Computed values

Compound & Space group & System & Functional & Remark & Result \\
\hline
carbon-containing Σ75 asymmetric boundary (3 $\bar{4}$ 0)/(2 $\bar{1}$1 10) (52.2° misorientation) in NiAl (CsCl type) & - & lowest-energy configuration from the search, coverage 3.25 nm⁻² & r²SCAN & not checked against measurements; the solute changed the boundary's structure & mean energy change per solute atom on segregation from its lowest-energy site in bulk NiAl (negative if trapped) -1.95 eV \\
La-doped monoclinic Hf$_{0.5}$Zr$_{0.5}$O$_{2}$ (P21/c) with La on 18.8% of cation sites and charge-compensating vacancies on 4.69% of O sites & - & σ = 0, single SQS configuration, Hf$_{13}$Zr$_{13}$La$_{6}$O$_{61}$ & DFT-LDA & the monoclinic phase is strongly distorted & tr(ε^S)/3 (static, relative) 20.0; lowest eigenvalue of the clamped static dielectric tensor 17.6; second-largest principal static permittivity at constant strain 20.0; maximum principal static dielectric constant, strain-clamped 22.5 \\
Ru2Si & Pnma & free-standing 0.4 nm thick (010) film, 2 atomic layers & PBEsol on rescaled r2SCAN geometries & - & electronic density of states at the Fermi energy, N(E$_{F}$) 0.698 states/(eV atom) \\
excess nitrogen atom in a-Ru$_{50}$Ta$_{50}$ & - & in one cell, at the highest saddle of the easiest endless path, with nearby atoms Ta 2.01, Ru 2.02, Ta 2.03, Ta 2.31 Å away, without zero-point energy & r²SCAN & not checked against measurements; for H in metallic glasses such barriers are mostly above the measured ones; a learned potential made the glass & per-atom permeation barrier relative to gaseous N$_{2}$ -0.17 eV; activation energy for diffusion 1.86 eV \\
Cu (copper) & Fm$\bar{3}$m, #225 & cleavage fracture on a (111) plane decorated with Sb_Cu substitutional defects, 4.52 Sb atoms/nm² (1 per 4 primitive surface cells), charge-neutral supercell, cleaved between atomic layers 2.06 Å apart & r²SCAN & - & rigid-body separation energy E$_{sep}$ at a crack opening of 0.25 Å 0.187 J/m²; rigid-body separation energy E$_{sep}$ at a crack opening of 0.45 Å 0.469 J/m²; rigid-body separation energy E$_{sep}$ at a crack opening of 0.65 Å 0.760 J/m²; rigid-body separation energy E$_{sep}$ at a crack opening of 0.9 Å 1.083 J/m²; rigid-body separation energy E$_{sep}$ at a crack opening of 1.4 Å 1.531 J/m²; rigid-body separation energy E$_{sep}$ at a crack opening of 2.2 Å 1.849 J/m² \\
tetragonal P42/nmc phase of ZrO$_{2}$ with Al on 6.25% of the cation sublattice, 1.56% of O sites vacant for charge compensation and a further 1.56% vacant without compensation & - & σ = 0, single SQS configuration, Zr$_{30}$Al$_{2}$O$_{62}$ & r²SCAN & the same calculation in r2SCAN+rVV10 missed its lab check & tr(ε^S)/3 (static, relative) 45.3; lowest eigenvalue of the clamped static dielectric tensor 19.4; second-largest principal static permittivity at constant strain 49.2; maximum principal static dielectric constant, strain-clamped 67.3 \\
layer of SiO$_{2}$ on top of Si$_{3}$N$_{4}$ & - & Si atom (bonded to 3 O at 1.60 to 1.66 Å and 1 N at 1.69 Å; 1.1 Å into the amorphous Si3N4 from the interface) in a stack & HSE06 ΔSCF & atoms' shifts narrowly missed their lab check; one small model of the interface; the frozen core made Si's shifts 12% too large in test molecules & Si 2p core-level shift with respect to the mean binding energy in the a-Si$_{3}$N$_{4}$ interior 0.80 eV \\
the reaction CH3N(CH)CH2CN(CH3)CH3* → CH3N(CH)CH2CN(CH2)CH3* + H* on Co(0001) & - & - & rev-vdW-DF2 & not checked against measurements & reaction energy with each species adsorbed separately -0.01 eV \\
Ni (nickel) & Fm$\bar{3}$m, #225 & $\mathrm{C_{i}}$ diffusion, spin-polarized, FM order & PBEsol + harmonic transition-state theory on rescaled RPBE geometries and vibrations & the same calculation in RPBE missed its lab check on diffusivities & base-10 logarithm of the diffusivity D (m²/s) at 100 °C -29.5; base-10 logarithm of the diffusivity D (m²/s) at 400 °C -18.8; base-10 logarithm of the diffusivity D (m²/s) at 800 °C -13.8; diffusion E$_{a}$ (local Arrhenius slope, 400 °C) 1.79 eV; log10 of the diffusion pre-exponential factor D$_{0}$ (m²/s) at 400 °C -5.4 \\
La-doped monoclinic Hf$_{0.5}$Zr$_{0.5}$O$_{2}$ (P21/c) with La on 6.25% of cation sites and charge-compensating vacancies on 1.56% of O sites & - & σ = 0, single SQS configuration, Hf$_{15}$Zr$_{15}$La$_{2}$O$_{63}$ & r2SCAN+rVV10 & not checked against measurements & energy relative to the polar o-phase (Pca2_1) -11.5 meV per formula unit \\
Ir (iridium) & Fm$\bar{3}$m, #225 & vacancy-mediated jump of one Cu solute atom into an adjacent vacant Ir site, jump distance 2.72 Å, fractional displacement (0, 0.5, 0.5) & r²SCAN & not checked against measurements & energy barrier E$_{b}$ 0.80 eV \\
Rb$_{2}$Hg$_{7}$ & P$\bar{3}$m1, #164 & structure optimized with r2SCAN & HSE & - & average Fermi velocity 8.15 ×10⁵ m/s \\
L10 TiAl(101) / 7 atomic planes of Ta-terminated rock-salt TaN(111) / L10 TiAl(101) junction & - & layers given from bottom to top, coincidence supercell of 8:13:8 surface cells, strain ≤ 1.2%, close-packed directions rotated by 14° then 14° from one crystal to the next, both leads in the same orientation & PBEsol + Landauer transport & the same calculation in r2SCAN missed its lab check on sharp joins of pure metals; an idealized interface; its magnetic state is unsure & resistance-area product 2.47 fΩ m²; mean electron reflectivity 68.3 %; specific Landauer conductance (per unit area) 0.2771 ×10¹⁵ S/m² \\
silicon-I & - & Mn–B defect pair ($\mathrm{Mn_{i}}$–$\mathrm{B_{Si}}$), charge +1, spin 5/2, about C3v symmetry, nucleus: Si with 1 B at 2.18 Å, 3 Si at 2.37 to 2.48 Å and 1 Mn at 2.60 Å, 2.6 Å from the atom with the most spin, mean of 3 alike & DD-PBE0 on HSE06 geometries & the isotropic part lacks core polarization & isotropic ²⁹Si hyperfine parameter A$_{iso}$ -2.29 MHz; anisotropic HF interaction constant b for ²⁹Si (defined by A∥ = a + 2b) -1.70 MHz \\
wurtzite gallium(III) nitride & P6$_{3}$mc, #186 & La–vacancy pair moving on the Ga sublattice, path: the lowest for long-range travel within one plane, charge -3 & r²SCAN & a rival form or path lies close; not checked against measurements & diffusion barrier at -1.5% volume change under isotropic (hydrostatic) strain 2.773 eV; diffusion barrier at +1.5% volume change under isotropic (hydrostatic) strain 2.678 eV; migration energy at +2% biaxial strain in the (001) plane 2.476 eV; migration energy at -1% strain under uniaxial stress along [100], most favorable orientation 2.872 eV; migration energy at +1% strain under uniaxial stress along [100], most favorable orientation 2.739 eV \\
N on O's site in amorphous In-Ga-Zn oxide (In:Ga:Zn = 1:3:2) & - & at an O site originally bonded to Ga at 1.82 Å, Ga at 1.88 Å, Zn at 1.94 Å & HSE & a learned potential made the glass; not checked against measurements, and a related check on crystals missed; one site in one model & E(+/-) - E$_{VBM}$ 1.60 eV \\